Computed values

[r2SCAN] SrMg2H6 (P-31m): volume = 13.0 A^3/atom
[HSE06] Be₂Ru (P6₃/mmc): calculated energy band gap = 0.00 eV [lab value: Be2Ru (phase not stated): band gap = 0 eV (a metal, no gap)]
[SevenNet-l3i5 (machine-learned potential)] ZnHgTe₂ (P3m1) (remark: without LO-TO splitting): highest optical phonon frequency at Γ = 163 cm⁻¹
[HSE06] RbAlSi (P6₃/mmc): calculated energy band gap = 0.78 eV
[PET-OMat-S (machine-learned potential)] FeB (Pnma), on the lattice of VB: lowest q = 0 optical phonon frequency ν_opt (minus sign if imaginary) = 139.0 cm⁻¹
[r2SCAN] Cs₂Mg₂Au₂SeS₃ (Cm) (remark: doubtful): hole effective mass (harmonic mean over directions) = 0.526 m0
[HSE06] Mg₆LaHf (P4/mmm): density of states within about 0.2 eV of the Fermi energy = 0.460 states/eV per atom
[r2SCAN] Mg₂MnRuAl₂ (Cmmm): calculated energy band gap = 0.00 eV